| Formula | Space group | Functional | Result | experiment |
|---|---|---|---|---|
| TlCa2BiTe4 | Pmmm | r2SCAN+rVV10 | density 6.27 g/cm³; energy above competing phases 47 meV/atom; cohesive energy 3.51 eV/atom; states at Fermi level 0.19 per eV per atom | - |
| pyrargyrite silver thioantimonite | R3c | r2SCAN+rVV10 | energy of formation -0.20 eV/atom | formation enthalpy = -141 kJ/mol (298 K, EMF) |
| CaCu4Be intermetallic | P-6m2 | r2SCAN | spin polarisation of the current, negative for the minority spin 0.0 %; lowest plasma frequency of any direction 4.78 eV; highest plasma frequency of any direction 7.96 eV; resistivity times mean free path 11.5 10⁻¹⁶ Ω m²; resistivity times mean free path, along the best axis 6.9 10⁻¹⁶ Ω m²; resistivity times mean free path, along the worst axis 17.4 10⁻¹⁶ Ω m² | - |
| sodium lanthanum titanium oxide NaLa5Ti5O18 | R3 | r2SCAN | density 5.90 g/cm³; energy above competing phases 10 meV/atom; cohesive energy 6.82 eV/atom | - |
| pyrite-type PtBi2 | Pa-3 | r2SCAN+rVV10 | energy of formation -0.27 eV/atom | - |
| BaGa2H2 | P-3m1 | r2SCAN | calculated band gap 0.00 eV | - |
| NaIn2 intermetallic | Cmcm | r2SCAN | phonon-limited resistivity at 300 K along the best direction in r2SCAN 23.53 μΩ cm; ratio of the highest to the lowest resistivity by direction in r2SCAN 4.44; phonon-limited resistivity at 77 K by Ziman's formula in r2SCAN 11.27 μΩ cm; rise of the phonon-limited resistivity with temperature at 300 K in r2SCAN 0.337 % per K; Drude lifetime of the electrons at 300 K in r2SCAN 5.8 fs; plasma energy in r2SCAN 4.24 eV | - |
| silver scandium sulfide AgScS2 | R-3m | r2SCAN | energy of formation -1.40 eV/atom | - |